Calculated properties

- MgZnBeO3 [P6322]: DFT-r2SCAN calculated density 4.47 g/cm3, decomposition energy (negative if stable) 167 meV atom⁻¹, E_coh 4.95 eV atom⁻¹
- Ni2Sc2O5 [Cmcm]: r2SCAN+U magnetization M 0.0 μ_B/atom
- rhombohedral Fr2HgO2 (francium mercury oxide) [R-3m]: DFT-r2SCAN cell volume per atom 37 Å³ per atom
- hexagonal Mg5B2 (magnesium boride) [P-6m2]: DFT-r2SCAN cell volume per atom 17 Å³ per atom
- orthorhombic IrSbP [P21212]: DFT-r2SCAN magnetization M 0.0 μ_B/atom
- CaNi5H7 [P63mc]: DFT-r2SCAN shear modulus 36 GPa, Young's modulus (Y) 97 GPa
- rhombohedral HfZrMn4 intermetallic [R3m]: DFT-r2SCAN largest atom-resolved magnetic moment 3.07 μ_B, magnetization 0.53 T, Fermi-level spin polarization magnitude 23 %
- orthorhombic TiIn2Sn intermetallic [Pmma]: DFT-r2SCAN heat of formation -0.1 eV atom⁻¹